Simulation summary

GGA-PBE gives a (11-20)-oriented surface of VNbN2 (P3m1) (film 7.8 angstroms in thickness) a surface energy of 1.34 J/m².
PET-OMat-S (machine-learned potential) predicts that the (111) surface of Sn (Fm-3m) (5.6 Å film) has a surface energy of 0.24 J/m². In the lab, Sn (phase not stated) shows a mean surface energy of 0.685 J/m² (at high temperature, zero creep).